Simulation summary

When Cu3Ga2Al (P4/mmm) is calculated with SCAN, the average volume per atom is 13 Å³/atom. When Cu1 In2 Pd5 (I4/mmm) is calculated with WC, the average volume per atom is 15 Å³/atom.